First-principles data

| crystal | case | functional | ECN of Hf | average length of bonds to Hf [Å] | ECN of Zr | average length of bonds to Zr [Å] | ECN of O | average length of bonds to O [Å] |
|---|---|---|---|---|---|---|---|---|
| polar orthorhombic (Pca21) Hf0.5Zr0.5O2 with C on 1.56% of the anion sites and compensating vacancies on 1.56% of the O sites | stress-free, one quasi-random Hf16Zr16CO62 cell | r2SCAN+rVV10 | 6.6 | 2.130 | 6.7 | 2.150 | 3.4 | 2.138 |